First-principles data

the aqueous oxidation of the Si-C bond of SiF3-CH2SiH3 (a cluster model of SiC or SiCO) by H2SO5, 3 further explicit waters, etchant at 1 mol/L, its parts already together, multistep oxidation; ωB97M-V/SMD//B3LYP-D4 (remark: this method missed its lab check); Gibbs free energy of the reactant complex relative to the separated reactants at 25 °C 25.7 kJ mol⁻¹; ΔG(INT) vs. separated reactants (adduct, 25 °C) 65.9 kJ mol⁻¹; relative Gibbs energy of the post-reaction complex (25 °C, separated reactants as zero) -290.7 kJ mol⁻¹
GeH2(GeH3)-GeH3 + HO2⁻ reaction (aqueous Ge-Ge oxidation, cluster model of Ge), with 1 more explicit water and 1 M etchant, oxidation in one step; r2SCAN-D4/SMD//B3LYP-D4 (remark: this method missed its lab check; with so few waters the separated reactants lie too high, so the etchant seems too reactive); Gibbs free energy of the reactant complex relative to the separated reactants at 25 °C 26.8 kJ mol⁻¹; ΔG‡ (separated-reactant reference), 2 Ge-O bonds form while Ge-Ge and O-O break, 25 °C 70.7 kJ mol⁻¹; relative Gibbs energy of the post-reaction complex (25 °C, separated reactants as zero) -319.9 kJ mol⁻¹
Ti-O bond breaking by OH⁻(aq) in TiO2 modeled as a Ti(OH)3-OTi(OH)3 cluster, without additional explicit water molecules, etchant 1 mol L⁻¹, hydrolysis route; LC-ωPBE-D3(BJ)/SMD//B3LYP-D4 (remark: this method missed its lab check; includes the metal's uptake of water; the metal may hold too few waters; with so few waters the separated reactants lie too high, so the etchant seems too reactive; forms with a further bridge, which can be much lower, were left out); Gibbs free energy of the reactant complex relative to the separated reactants at 25 °C -89.6 kJ mol⁻¹; Gibbs free energy of activation for Ti–O bond cleavage at 25 °C relative to the separated reactants -56.6 kJ mol⁻¹; relative Gibbs energy of the post-reaction complex (25 °C, separated reactants as zero) -69.8 kJ mol⁻¹
aqueous-phase oxidation by the ClO⁻ anion of the Ge–H bond in SiGe modeled as a GeH2(SiH3)–H cluster, single-step oxidation in 1 M etchant, 3 extra water molecules treated explicitly; LC-ωPBE-D3(BJ)/SMD//B3LYP-D4 (remark: this method missed its lab check); Gibbs free energy of the reactant complex relative to the separated reactants at 25 °C 31.4 kJ mol⁻¹; Gibbs energy of the transition state relative to the separated reactants (Ge-O forms, H-O forms, Ge-H breaks and O-Cl breaks, 25 °C) 158.3 kJ/mol; relative Gibbs energy of the post-reaction complex (25 °C, separated reactants as zero) -308.4 kJ mol⁻¹